| crystal | system | method | remark | charge state stable for all Fermi levels in the Si band gap [e] |
|---|---|---|---|---|
| O_3≡Si• center near the Si(001)/nitrided SiO$_{2}$ interface | 5.9 Å from interface 1 on the amorphous SiO$_{2}$ side | TASK | one site in one model; shallow levels aren't counted | 0.00 |